At the optB88-vdW level, La2Zr2O7 pyrochlore ((111) biaxial strain, ε = +2.4%) shows a computed minimum direct band gap of 4.030 eV. According to HSE06@PBE, Zn2Cd2SSeTe2 (space group Amm2) has a computed minimum direct band gap of 1.332 eV.